DFT results

When CH3NCH adsorbed on Mo/N-terminated β-Mo2N(001) is calculated with rev-vdW-DF2 (remark: this method missed its lab check), the E_form (ref. CH4(g), NH3(g), H2(g)) is 1.02 eV.